First-principles data

At the r²SCAN level, a (0001) film of Co2Si3 (about 9 Å thick) shows an electronic DOS in a window of about ±0.2 eV centered on the Fermi energy of 0.650 states/eV per atom.
At the r²SCAN level, the (10-11) rhombohedral Mo2TaW2 surface (space group R-3m, no. 166) (11.2 Å film) shows an electronic DOS in a window of about ±0.2 eV centered on the Fermi energy of 0.709 states/eV per atom.
At the BEEF-vdW level, the (1 1 0) cubic CoMgRuSi surface (space group F-43m, no. 216) (10.3 Å film) shows an electronic DOS in a window of about ±0.2 eV centered on the Fermi energy of 0.775 states/eV per atom.
At the HISS level, the (110) surface of TiTaMn (space group I4mm) (10.7 Å film) shows an electronic DOS in a window of about ±0.2 eV centered on the Fermi energy of 0.479 states/eV per atom.
At the r²SCAN level, a (010) film of La3Bi7 (about 13 Å thick, with As for the outermost Bi) shows an electronic DOS in a window of about ±0.2 eV centered on the Fermi energy of 0.486 states/eV per atom.
At the r2SCAN+SOC level, the (0 1 0) monoclinic InPt2Y surface (space group P21/m, no. 11) (6.5 Å film) (remark: doubtful) shows an electronic DOS in a window of about ±0.2 eV centered on the Fermi energy of 0.492 states/eV per atom.
At the GGA-PBEsol level, the (11-20) C40 Si2Ta surface (space group P6422, no. 181) (10.3 Å film) shows an electronic DOS in a window of about ±0.2 eV centered on the Fermi energy of 0.484 states/eV per atom.
At the HSE level, rhombohedral Cu2NiPd (space group R-3m, no. 166) shows an electronic DOS in a window of about ±0.2 eV centered on the Fermi energy of 0.257 states/eV per atom, a spin polarization around the Fermi energy of -3.43 % and a maximum local spin moment of 1.141 Bohr magnetons.